Computed values

tetragonal Ti4IrCo (#123), (101) slab, 11.5 Å film / r2SCAN+rVV10 / magnetization M 0.16 μB per atom
L10 MnPd (#123), Mg_Mn center, 1 in 16 / r2SCAN+rVV10 (remark: doubtful: it includes the strain energy of another functional's geometry) / energy of substitution -0.26 eV
rhombohedral Y2BiSbO6 (#146) / rMGGAC (remark: doubtful) / directionally averaged hole effective mass (harmonic mean) 3.178 mₑ
HfNb2Ge, (001) slab, about 8 Å thick (on the ordered crystal's own axes) / HSE12s / theoretical E_gap 0.00 eV
tetragonal W2MoGe2Si4 (#107), (110) slab, 9.1 Å film / HSE06 / electronic DOS in a window of about ±0.2 eV centered on the Fermi energy 0.359 states/eV per atom
hexagonal Hf2S (#194), (11-20) slab, 6.7 Å film / HSE06 (remark: doubtful: it includes the strain energy of another functional's geometry) / specific surface energy 1.98 J m-2
Bi2Sb2S3Se3, V_Se^× center (next to 3 Bi and 2 Sb) in a sheet, 30-atom cell / r²SCAN / ionization potential 5.28 eV
monoclinic InGa2P3 (#5), (100) slab, 11.8 Å film / HISS+SOC / ionization potential 5.92 eV
rhombohedral Al5PAsSb3 (#160), (11-20) slab, 4.2 Å film / LDA / ionization potential 5.47 eV
tetragonal Mg3Si2 (#127) / PBEsol / atomic volume 18.9 A^3/atom
trigonal Ag2Cr2TiSe6 (#162), (10-10) slab, 10.8 Å film / PBEsol+DMFT / max. long-lived d moment (PM state) 3.158 μ_B / maximum instantaneous local moment of a d shell 3.395 μ_B
trigonal Cu2Al (#164) / r2SCAN+D3(BJ)-ATM / atomic volume 12.2 A^3/atom
Pt8Ge (I4/mmm), (100) surface, 16.5 Å film / r2SCAN+SOC / theoretical E_gap 0.00 eV
rhombohedral Rh2Co5 (#166) / PBEsol (remark: without LO-TO splitting) / highest Γ-point phonon frequency 288 cm⁻¹
tetragonal BaNiGa3 (#107), (100) slab, 11.0 Å film / r²SCAN / theoretical E_gap 0.00 eV
V5Al4 (I4/mmm), (110) surface, 12.2 Å film / r2SCAN+D3(BJ) / electronic DOS in a window of about ±0.2 eV centered on the Fermi energy 0.652 states/eV per atom